When the reaction Zn-O + HCl → Zn-Cl + H-O of one molecule with one Zn-O bond in ZnSnO3 in non-crystalline form (at one 2 Å bond picked for a low transition state and for a low product, with the attacked Zn bonded to 4 O, and the leaving O to 1 Zn and 2 Sn at angles of 102° and 117° to the bond) is calculated with rev-vdW-DF2 on r2SCAN+rVV10 geometries (remark: the same calculation in r2SCAN+rVV10 missed its lab check on reaction energies; a learned potential made the glass; other bonds change too; the search is unsure in glasses with a metal; the molecule falls apart with no barrier; includes a lasting rearrangement of the glass), the energy of the product minus that of the free molecule plus the empty glass is -0.16 eV.
We ran r2SCAN on sphalerite-structure ZnO:(Li,Sc) with 16.7 at.% Li and 16.7 at.% Sc relative to all cations (relaxed lattice parameters and positions (zero stress), one Zn32Li8Sc8O48 SQS, no configurational averaging) (remark: not checked against measurements) and found that its lattice constant a is 4.572 Å.
We ran r2SCAN+rVV10 on the band of the bend of OH bonded to two Al and Ru (the 3rd highest in wavenumber of 3 such; 2 modes per cell) at the reacting site after the step O-H* + Ru(EtCp)2 → O-Ru(EtCp)* + EtCpH on hydroxylated α-Al2O3(0001) with a bridging OH density of 15.3 nm⁻² (supercell cross-section 1.4 nm²) (remark: the product may have lower forms) and found that its portion of the band attributable to the stated motion is 66 %.
When boron diffusion along the CSL heterointerface of Rh(111) and Al-terminated α-phase Al2O3(0001) (periodic interface cell with 3:1 surface cells, 30° between the lattices, Al2O3 strain -2.2% × -2.2%) is calculated with RPBE (remark: the same calculation in r2SCAN missed its lab check; an idealized interface; the cell's two interfaces act on each other across the thin layer), the relative energy of substitutional B, referenced to the most stable B state there is 1.05 eV and the energy difference between interstitial B and the most stable state of B there is 0.00 eV.
We ran LAK on r2SCAN geometries on an H atom (neighbours Ga at 1.58 Å (which has 4 O), Ga at 2.11 Å (4 O); nearest O at 2.34 and 2.39 Å) at interstitial H (charge -1; as H on metal; nearest metals Ga at 1.6 Å, Ga at 2.1 Å, In at 2.9 Å, Ga at 3.0 Å and Ga at 3.0 Å) in amorphous In-Ga oxide (In:Ga = 1:5) (remark: such values missed their lab check, which had only other elements; a learned potential made the glass; usually not the lowest form at this charge) and found that its ²H QCC (C_Q) is 0.075 MHz and its quadrupolar asymmetry is 0.11.
When Mg on Hf's site next to a vacancy of O in HfZrO4 (Pc) (on the O site with 2 Hf + 1 Zr neighbours at a mean 2.11 Å, net spin 0 μB at charge 0 and 1 μB at charge -1) is calculated with HSE06 (remark: the host also self-traps holes; such barriers missed their lab check, and real ones can be far lower), the Marcus-theory energy barrier to hole capture, initial charge -1 is 2.50 eV.
When Nb on Ga's site in beta-Ga2O3 (C2/m) (octahedral Ga site, charge +1, 1 unpaired electron) is calculated with r2SCAN, the nearest-neighbor Nb–O distance is 1.97 Å, the radial force constant of the shortest Nb–O pair is 10.3 eV/Å², the d(Nb–O) for the 2nd–3rd nearest O atoms is 2.01 Å, the Nb–O stretching force constant for the 2nd to 3rd nearest O atoms is 10.5 eV/Å², the distance between Nb and its 4th closest O neighbour is 2.05 Å and the Nb–O stretching force constant for the 4th nearest O atom is 5.9 eV/Å².
When gaseous Rh(hfac)(C2H4) (name: (ethylene)(hexafluoroacetylacetonato)rhodium) is calculated with binary-encounter-Bethe (BEB) theory on Hartree-Fock orbitals with an ωB97M-V threshold (remark: not checked against measurements), the Maxwellian electron-impact ionization rate coefficient at T_e = 2 eV is 4.9e-16 m³/s, the Maxwellian electron-impact ionization rate coefficient at T_e = 3 eV is 3.6e-15 m³/s and the Maxwellian electron-impact ionization rate coefficient at T_e = 5 eV is 2.3e-14 m³/s.
We ran r2SCAN+rVV10 on the reaction C2H2(g) → C2H2* (addition to dangling bonds; one C atom bonds to the bare site) at a bare C atom on diamond(001) (2×1), H-covered apart from the site (adjacent C-H group, surface supercell of 1.01 nm²) and found that its length of the newly formed C-C bond in the product is 1.51 Å.
When the etch step Br2(g) → Br (held as an anion, near the surface but with no covalent bond to it) + Br (on a further Si and its neighbour Si), with the surface's Si-Si parted (the first reaction of Br2 near the Si-Si dimer bond of (*Si)2(*SiH)SiBr) on H-terminated Si(100)-(2×1) (one H per dimer atom) (supercell cross-section 1.18 nm²) is calculated with HSE06-D3(BJ)//r2SCAN+rVV10 (remark: its k-points omit Γ, so the gap may be too wide), the calculated thin-slab bandgap (before the etch step, surface states included) is 2.10 eV, the pre-reaction highest occupied energy level of the slab with respect to vacuum is -5.71 eV, the lowest unoccupied orbital energy of the initial slab on the absolute vacuum scale is -3.61 eV, the calculated thin-slab band gap including surface states at the transition state is 1.78 eV and the calculated electronic gap of the thin slab model with surface-bound products, counting surface states is 1.65 eV.
We ran r2SCAN+rVV10 on Sb6/4H-SiC(0001):H (one H on each top-layer Si) (most stable 3D or vertical isomer) and found that its minimum Sb-Sb interatomic distance in the cluster is 2.85 Å, its shortest distance to a surface H atom is 3.19 Å, its cluster charge by Bader (QTAIM) partitioning is 0.05 e, its Hirshfeld net spin population N↑ − N↓ of the cluster is 0.0 μB and its adhesion energy from a single-point free-cluster reference at the supported geometry (positive if bound) is 0.62 eV.
When an O atom (neighbours Ga at 1.84 Å (which has 4 O), Zn at 1.99 Å (5 O), Zn at 1.99 Å (4 O), Zn at 2.11 Å (5 O)) in amorphous Ga-Zn-O with Ga:Zn = 1:5 (melt-quench model no. 3, without defects) is calculated with LAK ΔSCF on r2SCAN geometries (remark: not checked against measurements; a learned potential made the glass), the O 1s core-level shift (CLS) from the mean O binding energy in the pristine film is 0.23 eV.
When a La–Ta defect pair (LaHf–TaHf) in o-hafnium oxide (Pca21) (charge -1, spin 1/2, about C1 symmetry, nucleus: O with 1 Ta at 1.94 Å, 1 Hf at 2.05 Å and 1 La at 2.41 Å, 1.94 Å from the atom with the most spin) is calculated with r2SCAN on HSE06 geometries (remark: the electron may be partly the host's own; in a test radical the isotropic part was over 25% off the all-electron value), the isotropic ¹⁷O HFCC is 0.43 MHz and the ¹⁷O anisotropic hfi parameter (A∥ − a)/2 is -2.96 MHz.
We ran ωB97M-V/SMD//B3LYP-D4 with no outer waters on the aqueous conversion of [Cu(C6H6NO6)(H2O)2]⁻ (octahedral, doublet, ligand bound by 1 amine N and 3 carboxyl O) to [Cu(C6H6NO6)(H2O)2]⁻ (square pyramidal, doublet, ligand bound by 1 amine N and 2 carboxyl O) (ligand, in any protonation state: nitrilotriacetate) (remark: not checked against measurements) and found that its standard Gibbs free energy change at 25 °C is 16.9 kJ/mol.
When N-site Cd (CdN) in tungsten mononitride (Pm-3m) is calculated with RPBE on r2SCAN geometries (remark: not checked against measurements), the E_sol(Cd) vs. bulk Cd and N2 is 5.17 eV.
When the etch step (*N)SiF3 + H2O(g) → *NH + SiF3(OH)(g) (H2O breaking the last Si-N back bond; once the site has reacted with 2 HF; the site also has a dative bond to *NH2) on NH2/NH-terminated β-Si3N4(10-10) (4.5 NH2/nm², 4.5 NH/nm²) (supercell cross-section 1.32 nm²) is calculated with r2SCAN+rVV10 (remark: this method missed its lab check on barriers; a higher saddle may lie on the way), the E_a (from the adsorbed state) is 0.78 eV and the saddle-point energy relative to the separated-reactant asymptote is 0.12 eV.
When the reaction 1/2 O2(g) → O(surface) on Rh(111) surface carrying 4.0 adsorbed oxygen atoms per nm², with no termination before adsorption (0.75 nm^2 surface supercell) is calculated with r2SCAN+rVV10 (remark: this method missed its lab check; r2SCAN+rVV10's magnetism here may be an artefact), the integral reaction energy at this coverage, averaged from zero coverage is -2.27 eV and the interval-averaged reaction energy (coverage from 1.3/nm² to the current coverage) is -2.27 eV.
We ran HSE06 on Sb-site Cl (ClSb) in Al4Sb3As (P-43m) (alloy with an ordered atomic arrangement) (remark: spin-orbit coupling matters here, and is left out) and found that its ε(2+/0) − E_v is 0.71 eV and its E_c − ε(2+/0) is 0.72 eV.
When the band of the C-H stretch of CH3 bonded to Mo and Si (the 3rd highest in wavenumber of 3 such; one mode per cell) at the reacting site before the step F* + SiMe3* → SiMe3F (earlier: SiMe3F dissociates at its bond to F) on clean Mo(110) (supercell cross-section 1.1 nm²) is calculated with PBEsol, the average interatomic distance in the bonds that stretch is 1.150 Å.
We ran rev-vdW-DF2 on the band of the rock of CH3 bonded to C (mixed with the skeletal bend at O bonded to two Al and C; skeletal bend at Al bonded to C and three O; the 5th highest in wavenumber of 5 such; 3 modes per cell) at the reacting site after the step O-SiMe3* + [AlMe2(OiPr)]2 → O-Al2Me3(OiPr)2* + SiMe4 (earlier: SiMe3(NMe2) binds at O-H and loses NMe2 as HNMe2) on α-cristobalite SiO2(101) surface with 4.9 single silanol groups per nm² (supercell cross-section 1.6 nm²) (remark: not checked against measurements; the product may have lower forms; less sure, as it couples to atoms that were held) and found that its IR intensity per cell from the dynamic dipole normal to the surface is 14 km/mol.
We ran HSE06 on a Sn–vacancy defect pair (SnGe–VSi) in zinc-blende SiGe (an ordered alloy, charge +1, spin 1/2, about Cs symmetry, nucleus: Si with 3 Ge at 2.39 to 2.44 Å and 1 Sn at 2.71 Å, 4.37 Å from the atom with the most spin, mean of 2 alike) (remark: sensitive to the k-mesh) and found that its site spin magnetisation (Voronoi-cell integration) is 0.010 electrons, its local s-channel spin population (PAW-sphere projection) is 0.001 electrons and its atomic p spin population ρ_p (PAW sphere) is 0.004 electrons.
We ran r2SCAN on a substrate-free layer, 0.62 nm thick, parallel to the (110) plane of cobalt monosilicide (P213) (12 atomic layers, Si-terminated on both faces and cut 0.58 Å above the next Co/Si layer, ordered Cl adlayer of 3.7 atoms/nm² on the top face, 300 K, current along [001], projected onto atomic spheres) (remark: magnetic here, unlike the bulk, perhaps spuriously; functionals differ widely on its moments; very sensitive to the Fermi level) and found that its ballistic conductance projected onto layer 6 from the top (Si), normalised to the total is 1.0 %, its ballistic conductance projected onto layer 7 from the top (Si), normalised to the total is 1.3 %, its fraction of the ballistic conductance carried by layer 8 from the top (Co/Si) is 9.5 %, its ballistic conductance projected onto layer 9 from the top (Co), normalised to the total is 5.9 %, its ballistic conductance projected onto layer 10 from the top (Co), normalised to the total is 5.6 % and its fraction of the ballistic conductance carried by layer 11 from the top (Co/Si) is 11.3 %.
When interstitial hydrogen in amorphous indium tin zinc oxide (In:Sn:Zn = 1:1:1) (site-averaged) is calculated with DD-PBE0 (remark: a learned potential made the glass; leaves out levels buried in the valence band, so may be too shallow), the E_KS − E_CBM for the occupied H level, q = -1 is -2.36 eV.
We ran RPBE//rev-vdW-DF2 on the reaction AlCl3* → AlCl2* + Cl* on Al-terminated Al3Ti(110) precovered with 15.0 F per nm² (1.4 nm² cell) (remark: the saddle has no imaginary mode on a rigid slab; the surface itself rearranges; counts from the reactant's rearranged layer; may include a further rebuilding of the surface; it binds differently on the clean surface) and found that its TS energy shift, covered minus clean surface, gas-referenced is 1.09 eV.
We ran DD-PBE0 on HSE06 geometries on Y on Al's site next to a vacancy of N in wurtzite AlN (P63mc) (charge 0, spin 1/2, about Cs symmetry, nucleus: N with 4 Al at 1.87 to 1.90 Å, 3.68 Å from the atom with the most spin, mean of 2 alike) (remark: the sign means little, as η is near 1) and found that its quadrupolar coupling constant C_Q for nitrogen-14 is -0.12 MHz.
When a Zn atom (bonded to 4 O; 2.91 Å from the defect) (the lower in shift of 2 such) at an O vacancy with one H 3.6 Å away (charge -1; as H on metal; the missing O was bonded to 2 In and 1 Zn; the metals nearest to the vacant site are Zn at 1.4 Å, Ga at 1.5 Å, In at 2.4 Å, Zn at 2.9 Å and Zn at 3.5 Å) in amorphous InGaZnO4 (cooled at 3 K/ps) is calculated with r2SCAN (remark: not checked against measurements; a learned potential made the glass; metals trap two of the electrons, and in HSE06 such forms are almost never as stable as charge +1; without the cell's charged background, about 0.2 eV higher per unit of positive charge; with the core hole its sign may differ), the initial-state contribution to the Zn 1s binding energy shift from the average over Zn atoms in the defect-free film is 0.33 eV and the initial-state Zn 1s core-level binding energy shift relative to the same atom in the defect-free structure is 0.26 eV.
When a Ge–Nb defect pair (GeZr–NbZr) in monoclinic zirconia (P21/c) (charge 0, spin 1/2, about C1 symmetry, nucleus: Ge with 3 O at 1.84 to 1.86 Å, part of the defect and with the most spin) is calculated with HSE06 (remark: this charge is never the stable one; the isotropic part lacks core polarization), the ⁷³Ge principal hyperfine coupling constant of smallest magnitude is -1038 MHz, the ⁷³Ge A-tensor principal component (second largest in magnitude) is -1039 MHz and the ⁷³Ge principal hyperfine coupling constant (largest in magnitude) is -1085 MHz.
We ran HSE06 on r2SCAN geometries on an In atom (bonded to 5 O; to 6 O without the defect; 2.52 Å from the defect) at an O vacancy (charge +2; the missing O was bonded to 3 In and 1 Ga; nearest metals In at 2.2 Å, Ga at 2.2 Å, In at 2.3 Å, In at 2.5 Å and In at 3.3 Å) in amorphous In-Ga oxide (In:Ga = 3:1) (remark: such values missed their lab check, which had only other elements; a learned potential made the glass; the structure isn't a minimum in HSE06) and found that its ¹¹⁵In C_Q is 345 MHz.
When CH3O on ruthenium(10-15) with a chd precoverage of 1.2 per nm² (1.69 nm² cell, chd: 1,3-cyclohexadiene) is calculated with optB88-vdW//rev-vdW-DF2 (remark: the same calculation in rev-vdW-DF2 missed its lab check on clean surfaces), the energy of formation from CH4(g), H2O(g) and H2(g) is -0.01 eV.
We ran LAK on r2SCAN geometries on an O atom (bonded to 2 In and 2 Zn; 3.49 Å from the defect) at an O vacancy (charge 0; the missing O was bonded to 1 In, 1 Ga and 1 Zn; nearest metals Zn at 1.5 Å, Ga at 1.7 Å, In at 2.5 Å, In at 3.1 Å and Ga at 3.4 Å) in non-crystalline In–Ga–Zn oxide with [In]:[Ga]:[Zn] = 3:2:1 (remark: such values missed their lab check; a learned potential made the glass) and found that its ¹⁷O quadrupolar coupling constant C_Q is 2.44 MHz.
We ran RPBE on a normal Ga-O bond near the interface of a-SiO2 on beta-Ga2O3(-201) (0.0 Å into the β-Ga2O3 from interface 1, total charge 0, reaction: Ga-O + HF → Ga-F + H-O) (remark: one path at one site in one model; may include a change elsewhere in the stack; not checked against measurements) and found that its reaction energy is 0.42 eV.
When an adlayer of Cp on Al/Cu-terminated η2-CuAl(001) (axes b < c < a) (cell cross-section 1.23 nm^2) is calculated with optB88-vdW//rev-vdW-DF2 (remark: not checked against measurements), the mean reaction energy per adsorbate for forming the adlayer from CH4(g) and H2(g), at 0.8 nm⁻² is 4.68 eV, the mean reaction energy per adsorbate for forming the adlayer from CH4(g) and H2(g), at 1.6 nm⁻² is 4.74 eV, the mean reaction energy per adsorbate for forming the adlayer from CH4(g) and H2(g), at 2.4 nm⁻² is 4.74 eV, the mean reaction energy per adsorbate for forming the adlayer from CH4(g) and H2(g), at 3.2 nm⁻² is 4.89 eV, the mean reaction energy per adsorbate for forming the adlayer from CH4(g) and H2(g), at 4.1 nm⁻² is 5.20 eV and the mean reaction energy per adsorbate for forming the adlayer from CH4(g) and H2(g), at 4.9 nm⁻² is 5.44 eV.